La2AlLuO6 in Pm by PBE (remark: doubtful) → mh* (harmonic average over directions) 2.646 m_e
YInGeSiO₇ in P1, no. 1 by PBE (remark: doubtful) → mh* (harmonic average over directions) 2.055 m_e
BaSrTi₂O₆ in I4mm, no. 107, under uniaxial strain of +2% in the [100] direction, other dimensions fixed by PBE (remark: doubtful) → mh* (harmonic average over directions) 1.165 m_e
SiO₂ in Ima2, no. 46, under biaxial strain of +2.25% in the (100) plane by PBEsol (remark: doubtful) → mh* (harmonic average over directions) 3.673 m_e